## 4H-silicon carbide, oxygen in an interstitial position, 4H polytype, charge +1, spin 1/2, about Cs symmetry, nucleus: Si with 1 O at 1.76 Å and 3 C at 1.83 to 1.86 Å, 2.55 Å from the atom with the most spin, mean of 2 alike
PBEsol on HSE06 geometries results
Voronoi spin population of the atom: 0.010 electrons